CdSiP2 chalcopyrite, uniaxial [110] strain of +3.6%, laterally clamped; r2SCAN+D4; theoretical direct gap Eg,dir: 1.511 eV [experimental value: unstrained CdSiP2 (chalcopyrite, I-42d): smallest direct gap = 2.75 eV (300 K, A, B, C transitions unresolved, electroreflectance)]
AgNCO (P2_1/m, No. 11), +2% equibiaxial strain in (001), other strain components zero; TASK; theoretical direct gap Eg,dir: 4.527 eV
Sn4MgS5 (R-3m); MACE-MPA-0 (machine-learned potential); average volume per atom: 24 Å³/atom
Mn3CrAl2B4 (Cm); DFT-PBEsol; B0: 243 GPa
CaHg3F8 (Pm-3m, No. 221); DFT (LDA); electron effective mass: 0.38 mₑ
Mg2PdO4 (Cmmm, No. 65); DFT (LDA); B0: 126 GPa
CuCdZnO3 (P-3m1, No. 164); vdW-DF2; average volume per atom: 12 Å³/atom
La6Al3GaGe2 (C2, No. 5); DFT-r2SCAN; E_f: -0.7 eV per atom
Nb3W5 (Im-3m); r2SCAN+rVV10; average volume per atom: 16 Å³/atom
NiPt5Fe2 (I4/mmm), -2.4% biaxial strain in the (001) plane; DFT-r2SCAN; lattice strain Δd/d0 of the (001) planes: 2.782 %
Li2NaTaS4 (P-42m, No. 111), biaxial ε∥ = +4.5%, (001) plane; evGW@r2SCAN; theoretical bandgap energy: 6.7 eV
Au2CuPS4 (I-4, No. 82); DFT-HSE06; theoretical direct gap Eg,dir: 1.572 eV; directionally averaged hole effective mass (harmonic mean): 0.707 mₑ
ScBr3 (R-3, No. 148); rVV10; average volume per atom: 30 Å³/atom
BaAgAu2Zn (I-4m2); DFT-PBEsol; theoretical bandgap energy: 0.0 eV
Ti3VO6 (R3, No. 146); PET-OMat-S (machine-learned potential); average volume per atom: 11 Å³/atom
L12 FePt3 (Pm-3m); DFT-PBEsol (remark: not the ground state); lowest ω_opt(Γ) (< 0 if imaginary): 109.5 1/cm
Mg2CdZnTe4 (Amm2, No. 38); DFT-r2SCAN (remark: without LO-TO splitting); highest phonon wavenumber at q = 0 (without LO–TO splitting): 267 1/cm
ZrSi2O6 (P-31m, No. 162), at the lattice parameters of ZrGe2O6; WC; theoretical bandgap energy: 3.2 eV
InSb3STe5 (Cm); r2SCAN-L; electron effective mass: 0.25 mₑ
Mo2IrRh (P4/mmm, No. 123); HSEsol; N(E) within ~0.4 eV of EF: 0.407 states/eV per atom; maximum phonon frequency at Γ (simulation cell): 229.6 1/cm; enthalpy of mixing ΔH_mix from the P4/mmm end members MoIr and MoRh: -6.765 meV/atom
Si2GeSn (Cm, No. 8); PET-OMat-S (machine-learned potential); average volume per atom: 26 Å³/atom
Ag2AuCoO4 (Pm); DFT-PBEsol; theoretical bandgap energy: 0.2 eV
GdOCl (P4/nmm, No. 129); DD-RSH-CAM; maximum site-projected spin moment: 6.947 μB
TiVRu2N2 (Imm2, No. 44); r2SCAN+SOC; E_f: -0.6 eV per atom